First-principles data

r2SCAN on HSE06 geometries gives the (Ga_As + V_As) complex in zinc-blende GaAs (spin-1/2 center with charge +2, near-Cs symmetry) (remark: probably depends on the cell's size) a total arsenic spin population of 0.45 electrons and a total gallium spin population of 0.55 electrons.